DFT results

diamond cubic Si (Fd-3m), carbon-tin pair (C_i–Sn_Si), charge 0, Cs symmetry, local vibrational mode: the highest of 3 / PBEsol at r2SCAN's lattice / harmonic wavenumber for a supercell of 64 lattice sites with single-k-point sampling: 1044 1/cm
a-InGaO (In:Ga = 1:1), O atom (bonded to 4 In; 3.28 Å from the defect) at an O vacancy (charge +2; the missing O was bonded to 2 In and 1 Ga; nearest metals Ga at 2.5 Å, In at 2.5 Å, In at 2.6 Å, Ga at 2.7 Å and In at 3.4 Å) / DFT (r2SCAN) (remark: not checked against measurements; a learned potential made the glass; without the cell's charged background, about 0.2 eV higher per unit of positive charge; with the core hole its sign may differ) / initial-state oxygen 1s core-electron binding energy minus its mean value in the film without defects: 0.25 eV / initial-state ΔBE(O 1s) vs. the same atom without the defect: 0.19 eV
monoclinic ZrO2 (P21/c), nitrogen substitutional on oxygen (NO), charge +2, spin 1/2, on the O site with 3 Zr at a mean 2.09 Å, about C1 symmetry, nucleus: Zr with 7 O at 2.07 to 2.30 Å, 3.13 Å from the atom with the most spin / DD-PBE0 on HSE06 geometries / ⁹¹Zr quadrupole coupling constant CQ: -43.8 MHz / integrated spin magnetization in the atom's Voronoi volume: 0.007 electrons
Rh (fcc) sigma-3 (112)[1-10] symmetric tilt grain boundary containing S, substitutional at a Rh site 1.4 Å from the GB plane, one solute per 0.71 nm² / DFT (r2SCAN) (remark: this method missed its lab check) / ΔE_seg (bulk Rh substitutional reference, negative = exothermic segregation): -0.58 eV
hexafluoroacetylacetone (enol) adsorbed on fluorinated monoclinic HfO2(001), with 7.6 bridging F per nm², coverage 0.95 per nm², reacted: split into C5HO2F6 (on Hf) and H (on O), 1 O-H bond opened / ωB97M-V//r2SCAN+rVV10 (remark: not checked against measurements; one of several forms of this termination; the surface is metastable, as it has a lower form; other products may be lower) / energy change on reactive adsorption of the gas-phase molecule (negative if exothermic): -1.85 eV
non-crystalline In–Ga–Zn oxide with [In]:[Ga]:[Zn] = 5:1:3, O atom (neighbours Zn at 1.93 Å (which has 3 O), In at 2.18 Å (5 O), In at 2.22 Å (5 O), In at 2.24 Å (5 O); 2.61 Å from the defect) at an O vacancy (charge +1; the missing O was bonded to 2 In and 2 Zn; nearest metals Zn at 2.0 Å, Zn at 2.0 Å, In at 2.5 Å, In at 2.7 Å and Zn at 2.8 Å) / HSE06 on r2SCAN geometries (remark: not checked against measurements; a learned potential made the glass; it may ionize in a larger cell; this form is never the stable one in HSE06) / A_iso(¹⁷O): -52.7 MHz / smallest-magnitude principal value of the ¹⁷O hyperfine tensor: -46.0 MHz / ¹⁷O hyperfine coupling Ayy (intermediate-magnitude principal value): -46.1 MHz / largest-magnitude ¹⁷O A-tensor principal component: -65.9 MHz
polar orthorhombic Hf0.5Zr0.5O2 (space group 29) with cation-site Ca at 3.12% and compensating O vacancies on 1.56% of the O sublattice, (001) layer, 0% biaxial strain, one quasi-random Zr16Hf15CaO63 structure, lowest polarization-inversion path found with no constraint on the path, 32 formula units / DFT (PBEsol) (remark: not checked against measurements) / polarization reversal barrier: 33.4 meV per formula unit
ScAl3 (Pm-3m), silicon substitutional on aluminum (SiAl) / DFT (PBEsol) (remark: not checked against measurements) / formation energy relative to the most stable Si site in the extreme Al-rich limit, where a native defect has zero formation energy: 0.00 eV / formation energy relative to the most stable Si site in the extreme Sc-rich limit, where a native defect has zero formation energy: 0.00 eV / formation energy relative to the most stable Si site, at the midpoint of the chemical potential range: 0.00 eV
BaSn5 (P6/mmm), r2SCAN structure / r2SCAN + SOC + Boltzmann transport with a constant mean free path (remark: not checked against measurements) / transverse Lorentz-force magnetoresistance Δρ/ρ (mean over three axes, B × MFP = 100 T nm): 3.7 % / transverse Lorentz-force magnetoresistance Δρ/ρ (mean over three axes, B × MFP = 1000 T nm): 82 % / orbital magnetoresistance with field parallel to current (average of three axes, B times mean free path = 100 T nm): 1.7 % / orbital magnetoresistance with field parallel to current (average of three axes, B times mean free path = 1000 T nm): 21 %
c-BN, zirconium substitutional on boron (ZrB), net charge +1 per defect, number density 1 x 10^20/cm^3, scattering by free charge carriers excluded / PBEsol (partly with r2SCAN force constants) + T-matrix and Boltzmann transport (remark: the same calculation in r2SCAN missed its lab check on dopants that give free carriers; the defect's scattering is probably a little low; from a small supercell, whose images affect the defect strongly) / phonon heat conductivity at a temperature of 200 K: 334 W m-1 K-1 / phonon heat conductivity at a temperature of 400 K: 268 W m-1 K-1 / phonon heat conductivity at a temperature of 600 K: 239 W m-1 K-1
isolated neutral H–Mg diatomic system, for the lowest-energy unrestricted determinant found / scalar-relativistic r2SCAN / difference between the numbers of majority- and minority-spin electrons at 1.2 Å: 1 / difference between the numbers of majority- and minority-spin electrons at 1.3 Å: 1 / difference between the numbers of majority- and minority-spin electrons at 1.4 Å: 1
alpha-quartz SiO2, hydrogen-boron pair (H_i–B_Si), charge -1, spin 1/2, about C1 symmetry, nucleus: O with 2 Si at 1.60 to 1.63 Å, 2.35 Å from the atom with the most spin / hybrid DFT (HSE06) (remark: this charge is never the stable one) / PAW-sphere p spin population of the atom: 0.017 electrons
1-dimethylamino-2-methyl-2-propanol adsorbed on bare Cu(111), not dissociated, surface concentration 1.14E14 cm-2 / r2SCAN+rVV10 / Q_Bader(adsorbate), net: 0.00 e / ΔWF on adsorption: -1.81 eV
second intermediate in the aqueous oxidation of the Ge-Si bond of GeHF2-SiH3 (a cluster model of SiGe) by H2O2, 3 further explicit waters, etchant at 1 mol/L, multistep oxidation; at this point: with the bond broken and nothing in its place / B3LYP-D4/C-PCM / Ge–Si(leaving group) distance: 5.961 Å
CH3N(CH2)CH2CH2N(CH3)CH3/NiAl(110) with mixed Al/Ni termination / RPBE//rev-vdW-DF2 (remark: the same calculation in rev-vdW-DF2 missed its lab check) / E_form (ref. CH4(g), NH3(g), H2(g)): 8.11 eV
gas-phase dissociative ionization e⁻ + TaEtCl → TaCl⁺ + C2H5 + 2 e⁻ / CCSD(T)//ωB97X-D3(BJ) (remark: not checked against measurements; a ground state's spin is unsure; spin-contaminated) / thermochemical threshold Eth(0 K): 10.69 eV
GeS2 in the amorphous state, reaction S-S + HF → S-F + H-S of one molecule with one S-S bond, at one 2.05 Å bond picked as typical, with the attacked S bonded to 1 S and 1 Ge, and the leaving S to 2 S at an angle of 107° to the bond, at the transition state / r2SCAN+rVV10 (remark: a learned potential made the glass; other bonds change too; the highest of 2 saddles; a higher saddle may lie on the way) / QTAIM charge of the attacked S center: 0.28 e / Bader charge on the leaving S atom: -0.24 e / AIM charge on the fluorine atom from the reactant molecule: -0.63 e / QTAIM charge of the transferred H atom: 0.19 e
C (Fd-3m), Be on C's site, in its lowest form at each charge / DFT (r2SCAN) (remark: the spin is unsure) / Ω_rel at q = 0: 4.3 Å3 / strain derivative of the formation energy in charge state 0 under tensile biaxial strain in the (001) plane: -215 meV/% / strain derivative of the defect formation energy for uniaxial stress along [110] (tensile strain positive), charge state 0, minimum over defect orientations: -118 meV/% / dE_f/dε for uniaxial stress ∥ [110] (ε > 0 in tension, q = 0, max. over orientations): -94 meV/%
amorphous InGaZnO4 surface with OH at an areal density of 6.9 nm⁻², surface O atom (bonded to H and In, and to Mg of the adsorbate; 0.1 Å above the adsorbate-free surface's top heavy atom) beside the adsorbed product of the step O-Mg(C5H5)* + H2O → O-Mg(OH)* + CpH (earlier: MgCp2 binds at O-H and loses Cp as CpH), coverage 0.86 × 10¹⁴ cm⁻² / r2SCAN on r2SCAN+rVV10 geometries (remark: one small patch, and a learned potential made the glass; the surface is metastable, as it has a lower form; the product may have lower forms) / net Bader charge of the oxygen atom in the ground state: -1.44 e / net Bader charge of the core-ionized oxygen atom, core-hole charge included: -0.85 e
transition state of the gas-phase reaction RuO4 + HOSiH2OSiH2OH → RuO3(OSiH2OSiH2OH)(OH), singlet path; path: proton relay through the neighboring OH; second reactant: a molecular model of a pair of neighbouring silanols; surface modeled: silica / ωB97X-D3(BJ) / H-O distance (shorter forming bond): 1.04 Å / H-O Mayer bond order (shorter forming bond): 0.77 / H-O distance (longer forming bond): 1.16 Å / H-O Mayer bond order (longer forming bond): 0.57
elementary step CH3C(CH3)NCH* + * → CH3C(CH2)NCH* + H* on CoSi2(111) with Si termination / harmonic transition-state theory on RPBE//rev-vdW-DF2 / log10 of the forward rate coefficient in s⁻¹ at 200 °C: 1.4 / log10 of the forward rate coefficient in s⁻¹ at 300 °C: 3.3 / log10 of the forward rate coefficient in s⁻¹ at 400 °C: 4.7 / lg(k_rev/s⁻¹) at 300 °C, site-normalised, unit coverages: 6.8
Hf (P63/mmc), glide on (10-10) with slip vector 1/3[-12-10], 2% biaxial tensile strain in the plane / PBEsol on r2SCAN geometries (remark: not checked against measurements) / unstable stacking-fault energy, relaxed only along the normal: 452 mJ/m²
TiSi2 (Cmcm), F bound to the Ti vacancy / RPBE on rescaled r2SCAN geometries (remark: not checked against measurements) / log₁₀ cv for 50% F trapping at 100 °C (cv in vacancies per host atom): -24.8 / log₁₀ cv for 50% F trapping at 400 °C (cv in vacancies per host atom): -14.0 / log₁₀ cv for 50% F trapping at 800 °C (cv in vacancies per host atom): -9.0
Co(PF3) adsorbed on the Co(0001) surface / rev-vdW-DF2 (remark: a bond is so stretched that an adsorbate may be little more than its pieces; a ligand is bound by another atom than usual; some starts fell apart, so it may be short-lived) / adsorbate net charge from Bader charge analysis: 0.00 e / adsorption-induced work function shift Δφ for a surface area of 0.85 nm² per adsorbate: -0.22 eV / highest harmonic wavenumber of the adsorbate: 799 1/cm
gas-phase dissociative electron attachment e⁻ + ZnEtF → ZnEt + F⁻ / CCSD(T)//ωB97X-D3(BJ) (remark: not checked against measurements) / thermochemical threshold Eth(0 K): 2.24 eV
gaseous Mo(EtCp)H2, name: (ethylcyclopentadienyl)dihydridomolybdenum / PBE0-D3(BJ)//ωB97X-D3(BJ) / electronic spin-state splitting E_doublet − E_quartet: 0.25 eV
Au (Fm-3m), sheared along [110] on (001), cell otherwise free to relax / DFT (r2SCAN) / stored elastic energy under 1.4% shear deformation: 0.3 meV atom⁻¹ / stored elastic energy under 3.5% shear deformation: 1.6 meV atom⁻¹ / stored elastic energy under 7% shear deformation: 5.8 meV atom⁻¹
4H-SiC (P63mc), Nb on Si's site, 4H polytype, quasi-cubic (k) Si site, charge +1, no free-carrier scattering, 1e20 defects/cm³, averaged over directions / r2SCAN + T-matrix and Boltzmann transport (remark: this method missed its lab check on dopants that give free carriers; the defect's scattering is probably a little low) / lattice thermal conductivity at 300 K with defect scattering from force-constant changes only: 266 W m-1 K-1
monoclinic (P21/c) ZrO2 with uncompensated vacancies on 6.25% of the O sites, stress-free, Zr32O60 cell / r2SCAN+rVV10 / monoclinic angle β: 98.9 deg / volume per cation site: 34.84 Å3
free-standing (112)-oriented anatase TiO2 film (I41/amd, 6 cation layers thick), NH substituted for O on both faces, 1 per face per 29 Å² cell / r2SCAN+rVV10 (remark: not checked against measurements; sensitive to the arrangement of H; the k-mesh can miss a band edge) / ionisation energy (mean of both faces): 6.59 eV / electron affinity χ (two-surface average): 4.47 eV / calculated VBM–CBM gap (counting any surface states): 2.12 eV
the gas-phase reaction SiMe3(iBu) → SiHMe3 + Me2C=CH2 / transition-state theory on ωB97M(2)//PBE0-D3(BJ) (remark: not checked against measurements) / log10 of the high-pressure-limit unimolecular rate constant k∞ in s⁻¹ at 200 °C: -25.2 / log10 of the high-pressure-limit unimolecular rate constant k∞ in s⁻¹ at 300 °C: -18.5 / log10 of the high-pressure-limit unimolecular rate constant k∞ in s⁻¹ at 400 °C: -13.8
reaction Co(acac)* → Co(CH3C(O)CHC(CH2)O)* + H* on Al/Co-terminated CoAl(110), acac: acetylacetonate / harmonic transition-state theory on r2SCAN+rVV10//rev-vdW-DF2 (remark: the same calculation in rev-vdW-DF2 missed its lab check on barriers; the energy of spin polarization is rev-vdW-DF2's; the program warned about an electronic state; the slab's lower magnetic state isn't used) / log10 of the forward rate coefficient in s⁻¹ at 200 °C: 5.6 / log10 of the forward rate coefficient in s⁻¹ at 300 °C: 7.0 / log10 of the forward rate coefficient in s⁻¹ at 400 °C: 8.0 / lg(k_rev/s⁻¹) at 300 °C, site-normalised, unit coverages: 2.5